Calculated properties

A (010) slab of Pd-Ga-Sn compound PdGa$_{3}$Sn (No. 11) (7.8 Å thin film) was studied in PBEsol, where its electronic density of states near the Fermi level (within about 0.2 eV) equals 0.303 states/eV per atom.

Within PBEsol, a (010) slab of Sc$_{3}$Mn$_{2}$PdGe$_{3}$ (scandium manganese palladium germanide) (No. 38) (16.9 Å thin film) (remark: not the ground state) is found to have an electronic density of states near the Fermi level (within about 0.2 eV) of 0.824 states/eV per atom, a DOS spin polarization near E$_{F}$ of -26.48 % and a largest single-site spin moment (m$_{max}$) of 3.170 μB.

Within HSE06, Sr2CaAu2 (P4/mbm) is found to have an electronic density of states near the Fermi level (within about 0.2 eV) of 0.546 states/eV per atom.

A (110) slab of W-Rh-Pt compound WRhPt (No. 107) (3.9 Å thin film) was studied in vdW-DF2 (remark: doubtful), where its electronic density of states near the Fermi level (within about 0.2 eV) equals 0.951 states/eV per atom.

Within PBEsol, a (110) slab of Co$_{8}$Si (cobalt silicide) (No. 139) (5.2 Å thin film) is found to have an electronic density of states near the Fermi level (within about 0.2 eV) of 1.498 states/eV per atom, a DOS spin polarization near E$_{F}$ of -75.99 % and a largest single-site spin moment (m$_{max}$) of 1.721 μB.

The (001) surface of Pt2Cu5 (C2/c) (13.6 Å film) was studied in HSE06, where its electronic density of states near the Fermi level (within about 0.2 eV) equals 0.253 states/eV per atom.

The (010) surface of Sc5TiAs6 (C2/m) (5.7 Å film) was studied in PBEsol, where its electronic density of states near the Fermi level (within about 0.2 eV) equals 0.545 states/eV per atom.

A (110) slab of Co-Pt-Pd compound Co$_{2}$PtPd (No. 123) (3.7 Å thin film) was studied in PBEsol, where its electronic density of states near the Fermi level (within about 0.2 eV) equals 1.536 states/eV per atom, its DOS spin polarization near E$_{F}$ equals -75.01 % and its largest single-site spin moment (m$_{max}$) equals 2.057 μB.

Within r2SCAN+SOC, the (001) surface of Pd8GaGe2 (Immm) (17.4 Å film) is found to have an electronic density of states near the Fermi level (within about 0.2 eV) of 0.350 states/eV per atom.

A (101) slab of Mn-Co-Al compound MnCo$_{4}$Al$_{5}$ (No. 123) (11.1 Å thin film) was studied in r2SCAN (remark: doubtful), where its electronic density of states near the Fermi level (within about 0.2 eV) equals 0.384 states/eV per atom, its DOS spin polarization near E$_{F}$ equals 0.23 % and its largest single-site spin moment (m$_{max}$) equals 3.766 μB.

A (100) slab of HfTi$_{4}$MoN$_{6}$ (hafnium titanium molybdenum nitride) (No. 12) (9.1 Å thin film) was studied in HSE06, where its electronic density of states near the Fermi level (within about 0.2 eV) equals 0.229 states/eV per atom.

The (110) surface of CuAuSn (F-43m) (10.7 Å film) was studied in PBEsol (remark: doubtful), where its electronic density of states near the Fermi level (within about 0.2 eV) equals 0.396 states/eV per atom.

The (11-20) surface of PdAu3Sn6 (P3m1) (9.0 Å film) was studied in r2SCAN (remark: doubtful), where its electronic density of states near the Fermi level (within about 0.2 eV) equals 0.333 states/eV per atom.

Within HSE06, the Ni-Zn-Al compound Ni$_{2}$ZnAl$_{2}$ (No. 164) is found to have an electronic density of states near the Fermi level (within about 0.2 eV) of 0.310 states/eV per atom.

A (101) slab of Nb-Ru compound Nb$_{8}$Ru (No. 139) (12.3 Å thin film) was studied in r2SCAN+SOC, where its electronic density of states near the Fermi level (within about 0.2 eV) equals 0.917 states/eV per atom.

The (11-20) surface of PtAgBi2 (P-3m1) (8.9 Å film) was studied in LDA, where its electronic density of states near the Fermi level (within about 0.2 eV) equals 0.499 states/eV per atom.

A (11$\bar{2}$0) slab of Nb$_{2}$CP MAX phase (6.5 Å thin film) was studied in PBEsol, where its electronic density of states near the Fermi level (within about 0.2 eV) equals 0.594 states/eV per atom.

Within r2SCAN, the (11-20) surface of HfTa2MoC3 (R3m) (4.7 Å film) is found to have an electronic density of states near the Fermi level (within about 0.2 eV) of 0.475 states/eV per atom.

Sc$_{5}$CN$_{4}$ (No. 87) was studied in rev-vdW-DF2, where its electronic density of states near the Fermi level (within about 0.2 eV) equals 0.307 states/eV per atom.

A (110) slab of Mg-Pd-Au compound MgPdAu$_{6}$ (No. 69) (11.7 Å thin film) was studied in HSE06, where its electronic density of states near the Fermi level (within about 0.2 eV) equals 0.266 states/eV per atom.

Within N12, a (11$\bar{2}$0) slab of Sr-Mg-Pd compound SrMgPd$_{2}$ (No. 166) (6.8 Å thin film) is found to have an electronic density of states near the Fermi level (within about 0.2 eV) of 0.495 states/eV per atom.

Within PBEsol, a (110) slab of CoTi$_{2}$Se$_{4}$ (cobalt titanium selenide) (No. 12) (10.0 Å thin film) is found to have an electronic density of states near the Fermi level (within about 0.2 eV) of 0.582 states/eV per atom, a DOS spin polarization near E$_{F}$ of -21.55 % and a largest single-site spin moment (m$_{max}$) of 0.812 μB.

The (111) surface of YbPb3 (Pm-3m) (8.3 Å film) was studied in BLYP (remark: doubtful), where its electronic density of states near the Fermi level (within about 0.2 eV) equals 0.683 states/eV per atom.

A (0001) slab of V-Ru compound VRu$_{3}$ (No. 194) (4.2 Å thin film) was studied in mBEEF, where its electronic density of states near the Fermi level (within about 0.2 eV) equals 1.257 states/eV per atom.

SrRuGa (P4/nmm) was studied in HSEsol, where its electronic density of states near the Fermi level (within about 0.2 eV) equals 0.371 states/eV per atom.

Within PBEsol, a film with its surfaces parallel to the (110) planes of Mg-Zn-Ga compound Mg$_{4}$ZnGa (~12 Å thick, outermost Ga replaced by Al) is found to have an electronic density of states near the Fermi level (within about 0.2 eV) of 0.477 states/eV per atom.

the Ta-Ni-Al compound TaNi$_{4}$Al$_{5}$ (No. 123) was studied in PBEsol, where its electronic density of states near the Fermi level (within about 0.2 eV) equals 0.384 states/eV per atom, its Voigt–Reuss–Hill shear modulus equals 87.32 GPa, its Hill Young's modulus E$_{H}$ equals 224.0 GPa, its C11 equals 268.9 GPa, its C12 equals 114.8 GPa and its C13 equals 140.6 GPa.

A (110) slab of Sc-Ru-Ag compound Sc$_{3}$RuAg$_{2}$ (No. 123) (4.6 Å thin film) was studied in AM05 (remark: doubtful), where its electronic density of states near the Fermi level (within about 0.2 eV) equals 0.751 states/eV per atom.

The (110) surface of MgPtPdAl (F-43m) (8.7 Å film) was studied in r2SCAN, where its electronic density of states near the Fermi level (within about 0.2 eV) equals 0.342 states/eV per atom.

The (110) surface of IrPdCuGa (F-43m) (8.4 Å film) was studied in optB88-vdW, where its electronic density of states near the Fermi level (within about 0.2 eV) equals 0.575 states/eV per atom.

Within WC, the (001) surface of In5Sn2Bi4 (P2/m) (11.0 Å film) (remark: doubtful) is found to have an electronic density of states near the Fermi level (within about 0.2 eV) of 0.478 states/eV per atom.

The (11-20) surface of Y4PdCu2Zn (R-3m) (4.9 Å film) was studied in HSE06, where its electronic density of states near the Fermi level (within about 0.2 eV) equals 0.717 states/eV per atom.